Simulation summary

At the r²SCAN+rVV10 level, orthorhombic antipolar Hf₀.₅Zr₀.₅O₂ (space group No. 61, Pbca) containing gallium on 6.25% of its cation sites and charge-balancing oxygen vacancies on 1.56% of its O sites (film constrained in plane to the (001) net of the polar phase, biaxially strained by -3%, own lowest-energy orientation, alloy modeled by one Hf₁₅Zr₁₅Ga₂O₆₃ SQS) (remark: not checked against measurements) shows a shortest cell edge in the pseudocubic setting of 4.876 Å, a second-longest pseudocubic lattice parameter of 5.086 Å and a longest pseudocubic lattice parameter of 5.266 Å.
According to hybrid DFT (HSE06), P42/nmc-phase Hf₀.₂₅Zr₀.₇₅O₂ whose cation sites are 6.25% Ba and whose O sites are 3.12% vacant, the vacancies compensating the dopant (unstressed, disorder represented by a single Zr₂₃Hf₇Ba₂O₆₂ quasirandom cell) (remark: not checked against measurements; the tetragonal cell is distorted, and is tetragonal only on average) has a shortest cell edge in the pseudocubic setting of 5.112 Å, a second-longest pseudocubic lattice parameter of 5.176 Å and a longest pseudocubic lattice parameter of 5.178 Å.
At the DFT-PBEsol level, tetragonal (P42/nmc) Hf0.5Zr0.5O2 with S on 3.12% of the anion sites (unstressed, disorder represented by a single Hf₁₆Zr₁₆O₆₂S₂ quasirandom cell) (remark: not checked against measurements; the tetragonal cell is distorted, and is tetragonal only on average) shows a shortest cell edge in the pseudocubic setting of 5.100 Å, a second-longest pseudocubic lattice parameter of 5.121 Å and a longest pseudocubic lattice parameter of 5.231 Å.
At the DFT (r2SCAN) level, antipolar orthorhombic (Pbca) Hf0.5Zr0.5O2 with Y on 6.25% of the cation sites and compensating vacancies on 1.56% of the O sites (clamped to the polar phase's (001) plane at +1% biaxial strain, in its own lowest orientation, one quasi-random Hf15Zr15Y2O63 cell) (remark: not checked against measurements) shows a shortest cell edge in the pseudocubic setting of 5.010 Å, a second-longest pseudocubic lattice parameter of 5.117 Å and a longest pseudocubic lattice parameter of 5.331 Å.
At the DFT (LDA) level, t-HfO₂ (space group P42/nmc) with 6.25% Mo on the cation sublattice and 3.12% compensating cation vacancies per cation site (unstressed, disorder represented by a single Hf₂₉Mo₂O₆₄ quasirandom cell) (remark: not checked against measurements; the tetragonal cell is distorted, and is tetragonal only on average) shows a shortest cell edge in the pseudocubic setting of 5.002 Å, a second-longest pseudocubic lattice parameter of 5.024 Å and a longest pseudocubic lattice parameter of 5.114 Å.
According to DFT-PBEsol, the antipolar Pbca phase of ZrO₂ with 6.25% of the cations replaced by Y, another 3.12% by Ti and 1.56% of the O atoms removed for charge compensation (unstressed, disorder represented by a single Zr₂₉Y₂TiO₆₃ quasirandom cell) (remark: not checked against measurements) has a shortest cell edge in the pseudocubic setting of 5.047 Å, a second-longest pseudocubic lattice parameter of 5.073 Å and a longest pseudocubic lattice parameter of 5.254 Å.
According to DFT-PBEsol, P21/c Hf₀.₅Zr₀.₅O₂ with 6.25% of the cations replaced by La, charge-balanced by O vacancies at 1.56% site concentration (film constrained in plane to the (001) net of the polar phase, biaxially strained by 0%, own lowest-energy orientation, alloy modeled by one Hf₁₅Zr₁₅La₂O₆₃ SQS) (remark: not checked against measurements) has a shortest cell edge in the pseudocubic setting of 5.060 Å, a second-longest pseudocubic lattice parameter of 5.271 Å and a longest pseudocubic lattice parameter of 5.289 Å.
According to r²SCAN+rVV10, orthorhombic antipolar HfO₂ (space group No. 61, Pbca) containing strontium on 3.12% of its cation sites and charge-balancing oxygen vacancies on 1.56% of its O sites (film constrained in plane to the (001) net of the polar phase, biaxially strained by +3%, own lowest-energy orientation, alloy modeled by one Hf₃₁SrO₆₃ SQS) (remark: not checked against measurements) has a shortest cell edge in the pseudocubic setting of 4.888 Å, a second-longest pseudocubic lattice parameter of 5.173 Å and a longest pseudocubic lattice parameter of 5.401 Å.
According to DFT-PBEsol, vacancy-compensated N-doped tetragonal ZrO₂ (P42/nmc), with N on 3.12% of anion sites and vacancies on 1.56% of O sites (in its most stable orientation for a coherent match to the (001) plane of the polar polymorph under 0% biaxial strain, Zr₃₂O₆₁N₂ supercell) (remark: not checked against measurements) has a shortest cell edge in the pseudocubic setting of 5.054 Å, a second-longest pseudocubic lattice parameter of 5.066 Å and a longest pseudocubic lattice parameter of 5.252 Å.
At the r²SCAN+rVV10 level, tetragonal (P42/nmc) HfO2 with Al on 6.25% of the cation sites and compensating vacancies on 1.56% of the O sites (clamped to the polar phase's (111) plane at +1% biaxial strain, in its own lowest orientation, one quasi-random Hf30Al2O63 cell) (remark: not checked against measurements; the tetragonal cell is distorted, and is tetragonal only on average) shows a shortest cell edge in the pseudocubic setting of 5.050 Å, a second-longest pseudocubic lattice parameter of 5.062 Å and a longest pseudocubic lattice parameter of 5.215 Å.
At the DFT-PBEsol level, antipolar orthorhombic (Pbca) HfO2 with Nb on 12.5% of the cation sites and N on 6.25% of the anion sites (stress-free, one quasi-random Hf28Nb4O60N4 cell) (remark: not checked against measurements) shows a shortest cell edge in the pseudocubic setting of 4.972 Å, a second-longest pseudocubic lattice parameter of 5.037 Å and a longest pseudocubic lattice parameter of 5.208 Å.
According to DFT (r2SCAN), HfO₂ (Pbcn, SG 60) with silicon at 6.25% of cation sites (film constrained in plane to the (001) net of the polar phase, biaxially strained by -1%, own lowest-energy orientation, alloy modeled by one Hf₃₀Si₂O₆₄ SQS) (remark: not checked against measurements) has a shortest cell edge in the pseudocubic setting of 4.947 Å, a second-longest pseudocubic lattice parameter of 5.245 Å and a longest pseudocubic lattice parameter of 5.588 Å.
At the DFT-PBEsol level, orthorhombic antipolar Hf₀.₅Zr₀.₅O₂ (space group No. 61, Pbca) containing samarium on 6.25% of its cation sites and charge-balancing oxygen vacancies on 1.56% of its O sites (unstressed, disorder represented by a single Hf₁₅Zr₁₅Sm₂O₆₃ quasirandom cell) (remark: not checked against measurements) shows a shortest cell edge in the pseudocubic setting of 5.029 Å, a second-longest pseudocubic lattice parameter of 5.093 Å and a longest pseudocubic lattice parameter of 5.253 Å.
At the DFT (LDA) level, orthorhombic antipolar HfO₂ (space group No. 61, Pbca) containing barium on 3.12% of its cation sites and charge-balancing oxygen vacancies on 1.56% of its O sites (film constrained in plane to the (111) net of the polar phase, biaxially strained by -1%, own lowest-energy orientation, alloy modeled by one Hf₃₁BaO₆₃ SQS) (remark: not checked against measurements) shows a shortest cell edge in the pseudocubic setting of 4.944 Å, a second-longest pseudocubic lattice parameter of 5.016 Å and a longest pseudocubic lattice parameter of 5.180 Å.
According to DFT-PBEsol, monoclinic (P21/c) HfO2 with Ca on 6.25% of the cation sites and compensating vacancies on 3.12% of the O sites (stress-free, one quasi-random Hf30Ca2O62 cell) (remark: not checked against measurements) has a shortest cell edge in the pseudocubic setting of 5.123 Å, a second-longest pseudocubic lattice parameter of 5.174 Å and a longest pseudocubic lattice parameter of 5.296 Å.
At the DFT-PBEsol level, P21/c HfO₂ with 6.25% of the cations replaced by Er, charge-balanced by O vacancies at 1.56% site concentration (film constrained in plane to the (111) net of the polar phase, biaxially strained by -2%, own lowest-energy orientation, alloy modeled by one Hf₃₀Er₂O₆₃ SQS) (remark: not checked against measurements; the monoclinic phase is strongly distorted) shows a shortest cell edge in the pseudocubic setting of 5.055 Å, a second-longest pseudocubic lattice parameter of 5.140 Å and a longest pseudocubic lattice parameter of 5.320 Å.
At the DFT-PBEsol level, antipolar orthorhombic (Pbca) Hf0.5Zr0.5O2 (clamped to the polar phase's (111) plane at +1% biaxial strain, in its own lowest orientation, one quasi-random Hf16Zr16O64 cell) (remark: not checked against measurements) shows a shortest cell edge in the pseudocubic setting of 5.038 Å, a second-longest pseudocubic lattice parameter of 5.076 Å and a longest pseudocubic lattice parameter of 5.257 Å.
At the DFT (r2SCAN) level, tetragonal (P42/nmc) ZrO2 with Y on 12.5% of the cation sites and F on 6.25% of the anion sites (stress-free, one quasi-random Zr28Y4O60F4 cell) (remark: not checked against measurements) shows a shortest cell edge in the pseudocubic setting of 5.141 Å, a second-longest pseudocubic lattice parameter of 5.143 Å and a longest pseudocubic lattice parameter of 5.251 Å.
At the r²SCAN+rVV10 level, antipolar orthorhombic (Pbca) HfO₂ doped with 37.5 cat.% Sn (unstressed, disorder represented by a single Hf₂₀Sn₁₂O₆₄ quasirandom cell) (remark: not checked against measurements) shows a shortest cell edge in the pseudocubic setting of 4.991 Å, a second-longest pseudocubic lattice parameter of 5.050 Å and a longest pseudocubic lattice parameter of 5.202 Å.
According to DFT (LDA), orthorhombic antipolar Hf₀.₅Zr₀.₅O₂ (space group No. 61, Pbca) containing calcium on 3.12% of its cation sites and charge-balancing oxygen vacancies on 1.56% of its O sites (unstressed, disorder represented by a single Zr₁₆Hf₁₅CaO₆₃ quasirandom cell) (remark: not checked against measurements) has a shortest cell edge in the pseudocubic setting of 4.972 Å, a second-longest pseudocubic lattice parameter of 5.038 Å and a longest pseudocubic lattice parameter of 5.199 Å.
At the DFT (r2SCAN) level, the polar Pca2₁ phase of Hf₀.₅Zr₀.₅O₂ with 6.25 cat.% Gd and compensating vacancies on 1.56% of O sites (film constrained in plane to the (001) net of the polar phase, biaxially strained by -1%, own lowest-energy orientation, alloy modeled by one Hf₁₅Zr₁₅Gd₂O₆₃ SQS) (remark: not checked against measurements) shows a shortest cell edge in the pseudocubic setting of 5.020 Å, a second-longest pseudocubic lattice parameter of 5.143 Å and a longest pseudocubic lattice parameter of 5.231 Å.
According to DFT-PBEsol, HfO₂ in the tetragonal P42/nmc structure with Y replacing 6.25% of the cations and F replacing 3.12% of the anions (unstressed, disorder represented by a single Hf₃₀Y₂O₆₂F₂ quasirandom cell) (remark: not checked against measurements; the tetragonal cell is distorted, and is tetragonal only on average) has a shortest cell edge in the pseudocubic setting of 5.086 Å, a second-longest pseudocubic lattice parameter of 5.086 Å and a longest pseudocubic lattice parameter of 5.179 Å.
According to DFT (r2SCAN), polar orthorhombic (Pca21) ZrO2 with Y on 6.25% of the cation sites and compensating vacancies on 1.56% of the O sites (clamped to the polar phase's (001) plane at -3% biaxial strain, in its own lowest orientation, one quasi-random Zr30Y2O63 cell) (remark: not checked against measurements) has a shortest cell edge in the pseudocubic setting of 4.935 Å, a second-longest pseudocubic lattice parameter of 5.137 Å and a longest pseudocubic lattice parameter of 5.358 Å.
At the r²SCAN+rVV10 level, Hf₀.₅Zr₀.₅O₂ (Pca2₁) doped with Ti at 6.25% of the cation sublattice (film constrained in plane to the (001) net of the polar phase, biaxially strained by +3%, own lowest-energy orientation, alloy modeled by one Hf₁₅Zr₁₅Ti₂O₆₄ SQS) (remark: not checked against measurements) shows a shortest cell edge in the pseudocubic setting of 4.947 Å, a second-longest pseudocubic lattice parameter of 5.169 Å and a longest pseudocubic lattice parameter of 5.400 Å.